Calculated properties

Calculations on an O atom (bonded to 3 Ga; 3.51 Å from the defect) at interstitial H (charge +1; as a hydroxyl; nearest metals Ga at 2.4 Å, Ga at 2.5 Å, Ga at 2.6 Å, Ga at 3.0 Å and Ga at 3.4 Å) in a-InGaO (In:Ga = 1:5) with r²SCAN (remark: such values missed their lab check; a learned potential made the glass) yield a quadrupole coupling C_Q of ¹⁷O of 4.52 MHz and a field-gradient asymmetry η of 0.13.
With HSE06, we obtain for a substitutional calcium impurity at the aluminum site paired with a substitutional hafnium impurity at the aluminum site in 2H-aluminum nitride (charge +1, spin 1/2, about C1 symmetry, nucleus: N with 4 Al at 1.85 to 1.90 Å, 2.76 Å from the atom with the most spin) an isotropic ¹⁴N hyperfine coupling a of 4.50 MHz, an axial ¹⁴N hyperfine coupling b (A∥ = a + 2b) of 3.79 MHz, a quadrupole coupling eQVzz/h of ¹⁴N of -0.08 MHz, a net spin on the atom (in its Voronoi cell) of 0.066 electrons, a net s spin on the atom (in its PAW sphere) of 0.003 electrons and a net p spin on the atom (in its PAW sphere) of 0.049 electrons.
Calculations on the band of the umbrella of CH3 bonded to Ga (2 modes per cell) at the reacting site after the step GaMe3 → GaMe2* + Me* on clean Ir(111) (supercell cross-section 1.0 nm²) with rev-vdW-DF2 (remark: not checked against measurements; the product may have lower forms) yield an infrared intensity (per cell, field normal to the surface) of 8.4 km/mol.
Calculations on the F-43m AlAs host with carbon incorporated at 1.56% of the arsenic lattice positions (3.4×10²⁰ cm⁻³) (neutral dopants on a regular lattice, r2SCAN cell of the dopant-free crystal, SOC off) with LAK on r2SCAN geometries (remark: not checked against measurements) yield a Fermi level below the valence band edge (undoped host with as many holes in jellium) of 0.092 eV.